Compound	Space group	Theory	Remark	Formation energy [eV/atom]	experiment
rhombohedral CdSe3Te2Zn4	R3m, #160	PET-MAD-S 1.6 (machine-learned potential)	-	-0.70	-
Fr2CsAuF6	Fm-3m	DFT-PBEsol	-	-1.98	-
orthorhombic AlTa2Zr3	Cmmm, #65	PET-MAD-S 1.6 (machine-learned potential)	-	-0.05	-
Pd4Mg3In5	P-43m	PET-OMat-S (machine-learned potential)	-	-0.44	-
cubic CuHf2Ir	Fm-3m, #225	PET-OMat-S (machine-learned potential)	-	-0.57	-
monoclinic Al6As4BSb3	C2/m, #12	PET-MAD-S 1.6 (machine-learned potential)	-	0.14	-
rhombohedral CMgN2	R-3m, #166	DFT (LDA)	doubtful: it includes the strain energy of another functional's geometry	-0.81	formation enthalpy -60.3 kcal/mol (298 K)
orthorhombic Lu3MgO	Pmmm, #47	r2SCAN+D3(BJ)	-	-1.20	-
LuMo2Si2	I4/mmm	OFR2	doubtful: it includes the strain energy of another functional's geometry	-0.45	-
hexagonal CePPd	P63/mmc, #194	AM05	-	-1.20	-
Cd5S2SeTe2	C2/m	MACE-MPA-0 (machine-learned potential)	-	-0.41	-
tetragonal MoNV2	P4/nmm, #129	DFT (LDA)	doubtful: it includes the strain energy of another functional's geometry	-0.53	-
monoclinic Ag2Al2S3Te	C2, #5	r2SCAN+D4	doubtful: it includes the strain energy of another functional's geometry	-0.80	-
hexagonal AgGe2Mg4Pt	P-6m2, #187	BEEF-vdW	-	-0.22	-
tetragonal Nb2Si2Ti	P4/mbm, #127	DFT-HSE06	doubtful: it includes the strain energy of another functional's geometry	-0.89	-
monoclinic CdMgS3Zn	Cm, #8	PET-OMAD-S (machine-learned potential)	-	-0.95	-
cubic Rh3Sb	Pm-3m, #221	DFT (LDA)	-	-0.26	-
trigonal GeSi2Sn	P3m1, #156	vdW-DF-cx	doubtful: it includes the strain energy of another functional's geometry	0.11	-
orthorhombic Ag2SSiTe2	Cmc21, #36	optB86b-vdW	doubtful: it includes the strain energy of another functional's geometry	-0.11	-
GaAl4Sb5	I-4m2	DFT (LDA)	-	-0.13	-
tetragonal Ti2Tl	I4/mmm, #139	DFT-r2SCAN	-	-0.04	-
YScAgIn	F-43m	TPSS	-	-0.40	-
monoclinic Ca9SeTe2	C2/m, #12	r2SCAN+SOC	doubtful: it includes the strain energy of another functional's geometry	-0.89	-
orthorhombic Hf2Sn	Cmmm, #65	DFT-r2SCAN	-	-0.33	-